Calculations on the gas-phase dissociative electron attachment e⁻ + Ni(CO)2(CNMe) → Ni(CO)(CNMe)⁻ + CO (CNMe: methyl isocyanide) with PBE0-D3(BJ)//ωB97X-D3(BJ) (remark: not checked against measurements; the double hybrid and the other functionals disagree) yield a thermochemical threshold energy at 0 K of 0.96 eV.